First-principles data

S3Sb2Y4 [P-3m1] / LDA / D(E) averaged from about 0.2 eV below to about 0.2 eV above E_F 0.145 states/eV per atom
Cd2Hg2MgSe5 [I-4m2], uniaxial [110] strain of -1.2% / vdW-DF (remark: doubtful: the gap is so narrow that the bands may be crossed or inverted) / calculated minimum direct band gap 0.113 eV
SrYAg2 [P4/mmm] / r2SCAN / enthalpy of formation -0.28 eV atom⁻¹
MgCd3SeTe3 [Pmm2] / HSE06 / calculated band gap 1.74 eV